First-principles data

[CHGNet 0.3.0+D3(BJ) (machine-learned potential)] ScAl3O6 in Cm: volume = 10 Å³ per atom
[PBE] Na3WN3 in Cc, +1.5% biaxial strain in the (010) plane: m_e* = 0.75 mₑ
[r2SCAN] CoKF4 in Amm2: magnetization M = 0.2 Bohr magnetons per atom
[PBE+U] CoK2Se2O6 in C2/m: lattice parameter a = 9.736 Å, length of lattice vector b = 5.580 Å, cell length c = 7.067 Å, angle β between the conventional lattice vectors a and c = 116.9 degrees
[PBEsol] α-Ta2C (remark: without LO-TO splitting): highest-frequency Γ mode without LO–TO splitting = 668 cm-1
[PET-OMat-S (machine-learned potential)] Au5Pd3 in P4mm: bulk modulus B = 149 GPa
[PBEsol] AlSc2YN4 in P1: computed electronic band gap = 0.5 eV
[PET-OMat-S+D3(BJ) (machine-learned potential)] In2AlGa3N6 in P31m, uniaxial strain ∥ [1-100]: +3%: E_strained − E_unstrained = 7.852 meV atom⁻¹, longitudinal stress in uniaxial tension (+) or compression (−) = 6.491 GPa